DFT results

- Ti-Ni-Cu compound TiNi₅Cu₂ in No. 139, biaxial ε∥ = +1.6%, (001) plane: r2SCAN out-of-plane strain normal to (001) -2.370 %
- chalcopyrite CdSnAs2 in I-42d, +1.5% biaxial strain in the (001) plane: r2SCAN out-of-plane strain normal to (001) -1.760 %
- Ti-Ni-Zn compound TiNiZn₅ in No. 123, biaxial ε∥ = +2.4%, (001) plane: r2SCAN out-of-plane strain normal to (001) -3.354 %
- Ba₂Cu₂AsSbF₂ in No. 99, biaxial ε∥ = +2.4%, (001) plane: r2SCAN out-of-plane strain normal to (001) -3.352 %
- V-Fe compound V₃Fe₄ in No. 139, biaxial ε∥ = +2%, (001) plane: PBEsol (remark: doubtful) out-of-plane strain normal to (001) -1.591 %
- platinum gallium germanide (Pt₆GaGe) in No. 121, biaxial ε∥ = +0.8%, (001) plane: r2SCAN out-of-plane strain normal to (001) -1.047 %
- TaV5Rh2 in P-4m2, -2% biaxial strain in the (001) plane: r2SCAN out-of-plane strain normal to (001) 1.272 %
- Sc-Zr-Pd compound Sc₂ZrPd in No. 123, biaxial ε∥ = +1%, (001) plane: r2SCAN out-of-plane strain normal to (001) -1.205 %